| formula | symmetry | method | density of electronic states g(E) within roughly 0.2 eV on either side of the Fermi level [states/eV per atom] | mean magnitude of the group velocity on the Fermi surface [10⁵ m/s] | spin polarization near the Fermi level [%] | highest spin magnetic moment among all atomic sites [Bohr magnetons] |
|---|---|---|---|---|---|---|
| Mn-Pt-Pd-Ni compound MnPtPdNi | Pmmm | optB86b-vdW | 0.942 | 3.098 | 0.29 | 3.552 |